GeAsSe [Pnna, #52], Bi-on-Se substitution (BiSe)
functional: r2SCAN+rVV10
nearest-neighbour distance d_NN of Bi (neighbour: Ge), charge +1: 2.76 Å
displacement of Bi from the lattice site in charge state +1: 0.72 Å
nearest-neighbour distance d_NN of Bi (neighbour: Ge), charge 0: 2.70 Å
displacement of Bi from the lattice site in charge state 0: 0.48 Å
nearest-neighbour distance d_NN of Bi (neighbour: Ge), charge -1: 2.65 Å
displacement of Bi from the lattice site in charge state -1: 0.43 Å